At the DFT-PBEsol level, Na3PS2Se2 (Cc) (Cc order) (remark: doubtful: the cells may differ in a second way, such as a distortion that only some of them made, so their differences needn't come from the stated change) shows a ΔHf of -0.8 eV/atom.
According to DFT-PBEsol, RuNi₂Si (Fm-3m) (remark: doubtful: it includes the strain energy of another functional's geometry) has a ΔHf of -0.1 eV/atom.